DFT results

According to LAK on r2SCAN geometries, an O atom (bonded to 3 In and 1 Zn at 1.98 to 2.23 Å) in a-InGaZnO4 (low density, 5.24 g/cc) (no defects, quench #1) (remark: such values missed their lab check; a learned potential made the glass) has an oxygen-17 quadrupolar coupling C_Q of -2.15 MHz.